{"formula": "ZrNb2Si2C5", "sg": "P3m1", "xc": "PBEsol", "mean density of states in a window of roughly ±0.2 eV centred on E_F [states/eV per atom]": 0.373}
{"formula": "InAlS2", "sg": "Ima2", "xc": "HSE06", "remark": "doubtful: it includes the strain energy of another functional's geometry", "heat of formation [eV/atom]": -0.87}
{"formula": "SrPtF6", "sg": "Fm-3m", "case": "+4.5% isotropic strain within the (001) plane", "xc": "LDA", "strain energy [meV/atom]": 35.52, "average in-plane stress (tensile positive) [GPa]": 5.563}
{"formula": "CdI2-type zirconium(IV) telluride", "case": "+1.6% [1-100] uniaxial strain, lateral dimensions fixed", "xc": "LDA", "mean density of states in a window of roughly ±0.2 eV centred on E_F [states/eV per atom]": 0.323, "average Fermi velocity [10⁵ m/s]": 4.116}